DFT results

Task: estimate the PBEsol result for VPtGa (No. 194) (remark: not the ground state; doubtful).
Answer: bulk modulus 206 GPa